DFT results

DFT-r2SCAN run on Ga2SnBi2 (I4/mmm), (101) surface, 3.7 Å film (remark: doubtful) finished: near-Fermi-level density of states (DOS, window half-width ≈ 0.2 eV) = 0.630 states/eV per atom
SevenNet-l3i5 (machine-learned potential) run on Co2Pd6Ni (Fmmm), (010)-oriented surface, 11.1 Å film finished: specific surface energy = 1.2 J/m2
vdW-DF-C09 run on LiNbO3-type MgTiO3 (R3c), Br substituting for O, 1 in 24 finished: calculated maximum gap around the Fermi energy = 3.108 eV, calculated occupied-unoccupied gap = 0.074 eV [lab value: undoped MgTiO3 (geikielite, R-3): band gap = 3.7 eV]
SOGGA run on RhAg7 (Fm-3m), substitutional Zn impurity at the Ag site (Zn_Ag) (next to 12 Ag), 3.57% Zn finished: near-Fermi-level density of states (DOS, window half-width ≈ 0.4 eV) = 0.429 states/eV per atom
r²SCAN+SOC run on L12 AuCu3 (Pm-3m), substitutional Ca impurity at the Cu site (Ca_Cu), 1 in 24 finished: substitution energy E_sub = 0.2 eV
DFT-HSE06 run on LN-type zinc metastannate, substitutional Ag impurity at the Sn site (Ag_Sn), 1 in 8 (remark: doubtful: the run may have ended in a false, metastable or unconverged electronic or spin state) finished: calculated maximum gap around the Fermi energy = 1.022 eV, calculated occupied-unoccupied gap = 0.000 eV [lab value: undoped ZnSnO3 (R3c): band gap = 3.4 eV]
DFT-HSE06 run on wolframite-type ferric vanadate (remark: not the ground state) finished: net spin moment = 0.8 μB per atom
DFT-PBEsol run on Cs2TaBr6 (Fm-3m) finished: volume per atom = 33 A^3/atom